Calculated properties

amorphous HfAl2O5, reaction Hf-O + H2 → Hf-H + H-O of one molecule with one Hf-O bond, at one 1.93 Å bond picked for a low transition state, with the attacked Hf bonded to 7 O, and the leaving O to 2 Hf at an angle of 150° to the bond, before the molecule comes | r2SCAN+rVV10 (remark: a learned potential made the glass) | Bader charge on Hf at the site of attack: 2.61 e | Bader charge of the leaving oxygen: -1.25 e